Calculated properties

Pb3Si3N8 (P-6), -1.6% biaxial strain in the (0001) plane
functional: MS1
strain energy: 6.265 meV/atom
average in-plane stress (tensile positive): -4.019 GPa

Ge3Si (P21/m), -1% biaxial strain in the (001) plane
functional: CHGNet 0.3.0 (machine-learned potential)
strain energy: 0.872 meV/atom
average in-plane stress (tensile positive): -0.608 GPa